Simulation summary

| Compound | Symmetry | Case | Functional | Remark | Result | experiment |
|---|---|---|---|---|---|---|
| Ca8ZrTi7O24 | I4/m | (101) surface | r2SCAN meta-GGA | - | surface energy 1.27 J/m² | - |
| indium aluminum nitride (InAl₂N₃) | P6₃mc, #186 | - | HSE06 hybrid DFT | - | theoretical band gap 2.47 eV | - |
| intermetallic Sr₂Pd₂Sn | C2/c, #15 | - | r²SCAN+rVV10 | - | formation energy -0.76 eV per atom | - |
| Cu2MnGeTe4 | I-42m | - | r2SCAN meta-GGA | - | shear modulus 22 GPa; Young's modulus 57 GPa | - |
| calcium magnesium telluride (Ca₃MgTe₄) | R-3m, #166 | - | r2SCAN meta-GGA | - | formation energy -1.68 eV per atom | - |
| ScHf2Sn | Cmcm | - | r²SCAN+rVV10 | - | shear modulus 52 GPa; Young's modulus 134 GPa | - |
| KSr₂Si₄O₁₀F | P-1, #2 | (110)-oriented surface | r2SCAN meta-GGA | - | surface energy 0.84 J/m² | - |
| Sc3Cu | Pnma | - | r2SCAN meta-GGA | - | density 3.94 g/cm³; energy above competing phases 20 meV/atom; cohesive energy 4.13 eV/atom; states at Fermi level 0.38 per eV per atom | - |
| CdGa4Sb4S | R3m | interstitial O | r²SCAN+rVV10, against HSE06's band edges | - | defect's acceptor level, above the valence-band top 0.46 eV; defect's deepest level, from the nearer band edge 0.30 eV | - |
| Fe12Rh | R-3 | (41-50) surface | r2SCAN meta-GGA | - | surface energy 2.50 J/m² | - |
| AlSbO₃ | R-3, #148 | - | HSE06 hybrid DFT | - | theoretical band gap 3.83 eV | - |
| scandium hafnium nitride (Sc₄HfN₅) | I4/mmm, #139 | - | r2SCAN meta-GGA | - | density 6.25 g/cm³; energy above competing phases 16 meV/atom; cohesive energy 6.82 eV/atom; states at Fermi level 0.13 per eV per atom | - |
| wurtzite LiCl | - | - | r²SCAN+rVV10 | - | formation energy -2.10 eV per atom | LiCl (Fm-3m): formation enthalpy -408.6 kJ/mol (298 K) |
| Ca₇Zr₈Sn(BO₃)₁₆ | R-3, #148 | - | PBE0 | - | theoretical band gap 5.42 eV | - |
| rubidium tantalum tungsten oxide (RbTaWO₆) | Imma, #74 | - | r²SCAN+rVV10 | - | volume 15.3 Å³ per atom | - |
| PbTeSe₃ | Pnma, #62 | - | HSE06 hybrid DFT | - | theoretical least direct gap 0.58 eV | - |
| BiCrSb₁₄Te₂₄ | Cm, #8 | gap: HSE06, wavelength: 589, thickness: 500 | r²SCAN+rVV10 with independent particles and HSE06's gap, where absorption reaches 1 per μm | by direct transitions alone, 0.27 eV above the indirect gap | photon energy at which absorption reaches 1 per μm 0.72 eV | - |
| HfZr3O8 | P1 | W on Hf's site | the study of a defect in HSE06 (on r²SCAN's structures) | - | defect's donor level by HSE06, below the conduction-band bottom 2.24 eV; defect's acceptor level by HSE06, above the valence-band top 5.06 eV; defect's deepest level by HSE06, from the nearer band edge 2.61 eV | - |
| ScInN2 | Pna21 | - | the study of doping limits (r²SCAN, against HSE06's band edges) | - | n-type doping limit below the conduction-band bottom -0.78 eV; p-type doping limit above the valence-band top 0.70 eV | - |
| Al16Ti7OsO40 | Fmm2 | - | r2SCAN meta-GGA | the magnetic order is undecided | net magnetic moment 0.03 μB per atom | - |
| Sc₂GeTe₄ | C2/m, #12 | - | HSE06 hybrid DFT | - | theoretical least direct gap 1.48 eV; theoretical band gap with spin-orbit coupling 1.14 eV | - |
| Ho₄SiTe₃ | Cmmm, #65 | - | r²SCAN+rVV10 | - | bulk modulus 70 GPa | - |
| Ag₂BeGeSe₄ | I-4, #82 | - | DD-RSH-CAM with spin-orbit coupling | - | theoretical band gap 2.02 eV | - |
| Pr2InGe2 | P4/mbm | (210) surface | r2SCAN meta-GGA | - | work function 3.76 eV | - |
| strontium bismuth oxide (SrBi₂O₆) | P-31m, #162 | - | G0W0 from r²SCAN, before the exciton | - | theoretical band gap by G0W0, before the exciton 3.31 eV | - |
| intermetallic UMn₄Al₈ | I4/mmm, #139 | (110)-oriented surface | r2SCAN meta-GGA | on (110), next to Al | barrier to splitting adsorbed NH3 in r2SCAN 1.01 eV; barrier to splitting gaseous NH3 in r2SCAN 0.24 eV; energy of NH3's fragments side by side in r2SCAN -1.36 eV; transition-state energy for splitting NH3 in r2SCAN 0.237 eV | - |
| potassium zinc gallium fluoride (KZnGaF₆) | P312, #149 | - | r2SCAN meta-GGA | - | bulk modulus 41 GPa | - |
| magnesium boride (Mg₂B) | P-3m1, #164 | - | r2SCAN meta-GGA | - | net magnetic moment 0.00 μB per atom | - |
| thorite (ThSiO₄) | - | - | HSE06 hybrid DFT | - | static dielectric constant 12.1 | - |
| thallium sulfide (TlS) | R-3m, #166 | (10-14)-oriented surface | RPBE | relaxed again to a volume 9% larger than its try's | adsorption energy of OH by RPBE 1.37 eV | - |
| lithium tantalum oxide (LiTaO₃) | Pnma, #62 | - | r²SCANh | - | net magnetic moment 0.00 μB per atom | - |
| barium rhodium germanide (BaRh₂Ge₂) | I4/mmm, #139 | - | r2SCAN meta-GGA | - | net magnetic moment 0.00 μB per atom | - |